At the r2SCAN level, a Ga atom (bonded to 4 O; 3.43 Å from the defect) at an O vacancy holding one H (charge +1; as H on metal; the missing O was bonded to 1 In and 2 Ga; nearest metals Ga at 1.5 Å, Ga at 2.0 Å, In at 2.5 Å, In at 3.2 Å and Ga at 3.6 Å) in a-InGaZnO4 obtained at a quenching rate of 3 K ps⁻¹ (remark: not checked against measurements; a learned potential made the glass; includes a lasting rearrangement of the glass; without the cell's charged background, about 0.2 eV higher per unit of positive charge; with the core hole its sign may differ) shows an initial-state Ga 1s binding-energy shift (relative to its element's mean in the defect-free film) of -0.21 eV and an initial-state Ga 1s binding-energy shift (relative to the same atom without the defect) of -0.20 eV.
According to r2SCAN, a Ga atom (bonded to 5 O; 2.50 Å from the defect) at interstitial H (charge +1; as a hydroxyl; nearest metals Ga at 2.5 Å, In at 2.7 Å, Zn at 2.7 Å, In at 2.9 Å and Ga at 2.9 Å) in amorphous In-Ga-Zn oxide (In:Ga:Zn = 1:2:1) (remark: not checked against measurements; a learned potential made the glass; without the cell's charged background, about 0.2 eV higher per unit of positive charge; with the core hole its sign may differ) has an initial-state Ga 1s binding-energy shift (relative to its element's mean in the defect-free film) of -0.05 eV and an initial-state Ga 1s binding-energy shift (relative to the same atom without the defect) of 0.22 eV.
At the r2SCAN level, a Ga atom (bonded to 5 O; to 4 O without the defect; 2.41 Å from the defect) at interstitial H (charge -1; as a hydroxyl; nearest metals Ga at 2.4 Å, In at 2.8 Å, In at 2.9 Å, In at 3.1 Å and Ga at 3.1 Å) in amorphous multicomponent oxide with In, Ga and Zn cations in a mole ratio of 3:2:1 (remark: not checked against measurements; a learned potential made the glass; metals trap two of the electrons, and in HSE06 such forms are almost never as stable as charge +1; includes a lasting rearrangement of the glass; without the cell's charged background, about 0.2 eV higher per unit of positive charge; with the core hole its sign may differ) shows an initial-state Ga 1s binding-energy shift (relative to its element's mean in the defect-free film) of 0.14 eV and an initial-state Ga 1s binding-energy shift (relative to the same atom without the defect) of -0.03 eV.
According to r2SCAN, a Ga atom (bonded to 5 O; 3.88 Å from the defect) at interstitial H (charge +1; as a hydroxyl; nearest metals Ga at 2.5 Å, In at 2.7 Å, Ga at 2.8 Å, In at 3.1 Å and Ga at 3.2 Å) in amorphous In-Ga-Zn oxide (In:Ga:Zn = 1:4:1) (remark: not checked against measurements; a learned potential made the glass; without the cell's charged background, about 0.2 eV higher per unit of positive charge; with the core hole its sign may differ) has an initial-state Ga 1s binding-energy shift (relative to its element's mean in the defect-free film) of 0.17 eV and an initial-state Ga 1s binding-energy shift (relative to the same atom without the defect) of 0.07 eV.